Simulation summary

When As substituting for N in Ga3AlN3P (R3m) (1 in 12) is calculated with DFT (PBEsol), the energy of substitution is 1.3 eV. We ran WC on Cu-site Au (AuCu) in CuF3 (R-3c, rhombohedral) (1 in 8) (remark: doubtful: it includes the strain energy of another functional's geometry) and found that its energy of substitution is 1.5 eV. When Ag-site Au (AuAg) in AgPt3 (P-6m2, hexagonal) (1 in 9) is calculated with DFT (PBEsol), the energy of substitution is 0.1 eV. When Hg substituting for Tl in Y3Tl (R-3m) (under +0.75% of biaxial strain in the (111) plane, 1 in 9) is calculated with DFT (PBEsol), the energy of substitution is 0.1 eV. We ran r2SCAN meta-GGA on O-site H (HO) (1-fold site) in Ag3AsO4 (R3c, rhombohedral) (1 in 16) and found that its energy of substitution is 2.8 eV. When In substituting for Al (site 1 of 3) in Pt2NiAl3 (R3m) (1 in 12) is calculated with HSE06 hybrid DFT (remark: doubtful: it includes the strain energy of another functional's geometry), the energy of substitution is 1.2 eV. We ran DFT (PBEsol) on Al-site Cd (CdAl) (site 6 of 7) in ordered In0.125Al0.875P0.25As0.75 (Pm, monoclinic) (1 in 14) and found that its energy of substitution is 1.5 eV. When S-site As (AsS) (next to 3 Mg and 3 Pb) in Pb3Mg2S3Se2 (C2/m, monoclinic) (1 in 9) is calculated with HSE06 hybrid DFT (remark: doubtful: it includes the strain energy of another functional's geometry), the energy of substitution is 2.1 eV. When Sn-site Al (AlSn) (site 1 of 3) in Sn4Zn3CuBa2 (C222, orthorhombic) (1 in 12) is calculated with PET-MAD-S 1.6 (machine-learned potential), the energy of substitution is 0.4 eV. We ran r2SCAN meta-GGA on In-site Ge (GeIn) in ordered Nb2In0.5Ga0.5B (P-6m2, hexagonal) (1 in 4) and found that its energy of substitution is -0.1 eV. We ran DFT (PBEsol) on Mn-site Mo (MoMn) in Al2Ni2PtCoMn2 (P-4m2, tetragonal) (1 in 8) and found that its energy of substitution is 0.9 eV. When Pb substituting for In in Zr6PdIn (Pm-3) (1 in 4) is calculated with DFT-LDA (remark: doubtful: it includes the strain energy of another functional's geometry), the energy of substitution is 0.1 eV. We ran DFT (PBEsol) on O-site P (PO) (next to 2 Ti) in Ruddlesden-Popper TiSr2O4 (I4/mmm, tetragonal) (1 in 20) and found that its energy of substitution is 8.2 eV. When Pt-site Cu (CuPt) in Ag3Pt (Pm-3m, cubic) (1 in 8) is calculated with HSE06 hybrid DFT, the energy of substitution is 0.2 eV. We ran HSE06 hybrid DFT on N-site O (ON) (site 4 of 4) in Ta3Ti5N4 (P4mm, tetragonal) (1 in 16) (remark: doubtful: it includes the strain energy of another functional's geometry) and found that its energy of substitution is -1.0 eV. We ran HSE06 hybrid DFT on Ni-site Al (Al_Ni) in A15 NiV3 (1 in 8) and found that its energy of substitution is -0.4 eV. We ran MACE-MPA-0 (machine-learned potential) on Cu-site Mg (MgCu) in CdCuLaAs2 (P3m1, trigonal) (1 in 6) and found that its energy of substitution is -0.8 eV. When P-site Sn (SnP) in Ag3PSe4 (Pmn2_1, orthorhombic) (1 in 4) is calculated with r2SCAN+D3(BJ), the energy of substitution is -0.3 eV. We ran HSE06 hybrid DFT on Ag-site Hg (HgAg) in AgRaSF (P4/nmm, tetragonal) (1 in 8) and found that its energy of substitution is 1.2 eV. When S substituting for P in IrPTe (Pca21) (1 in 8) is calculated with BLYP (remark: doubtful: it includes the strain energy of another functional's geometry), the energy of substitution is 1.1 eV. When K-site Ca (CaK) in K2H2FeOF5 (C2/c, monoclinic) (1 in 8) is calculated with WC (remark: doubtful: it includes the strain energy of another functional's geometry), the energy of substitution is -2.9 eV. When Ge-site Ga (GaGe) in Cu3LaGe2 (P6_3/mmc, hexagonal) (1 in 12) is calculated with PET-OMat-S (machine-learned potential), the energy of substitution is 0.1 eV. We ran SG4 on S substituting for As in In4PAsSb2 (Amm2) (1 in 4) (remark: doubtful: it includes the strain energy of another functional's geometry) and found that its energy of substitution is -0.1 eV. When Ir-site Rh (RhIr) in IrNiCuS4 (Imma, orthorhombic) (1 in 4) is calculated with r2SCAN meta-GGA, the energy of substitution is -0.3 eV. We ran DFT (PBEsol) on Sb-site Pb (PbSb) in CuAgSb (P4/nmm, tetragonal) (1 in 8) and found that its energy of substitution is 0.3 eV. We ran SOGGA on La-site Ce (CeLa) in InRh2La2 (P4/mbm, tetragonal) (1 in 12) (remark: doubtful: it includes the strain energy of another functional's geometry) and found that its energy of substitution is -0.1 eV. We ran PET-OMat-S (machine-learned potential) on Al-site Ti (TiAl) (site 1 of 2) in Al2In4P5As (Pmm2, orthorhombic) (1 in 4) and found that its energy of substitution is 0.6 eV. We ran r2SCAN meta-GGA on Al-site Zn (ZnAl) in AlPd3Pt4 (C2/m, monoclinic) (1 in 4) and found that its energy of substitution is 1.4 eV. We ran DFT (PBEsol) on Eu-site Y (YEu) in MgEu2Si2O7 (P-42_1m, tetragonal) (1 in 8) and found that its energy of substitution is 1.0 eV. We ran DFT (PBEsol) on Al substituting for Ga in Zr5Co2Ga (I4/mcm) (1 in 4) and found that its energy of substitution is 0.6 eV. We ran PET-OMat-S (machine-learned potential) on Se-site Cl (Cl_Se) in VTl3Se4 (I-43m, cubic) (1 in 16) and found that its energy of substitution is -1.0 eV. We ran vdW-DF on Mn substituting for Si in Ta2Si (I4/mcm) (1 in 8) (remark: doubtful: it includes the strain energy of another functional's geometry) and found that its energy of substitution is 0.4 eV.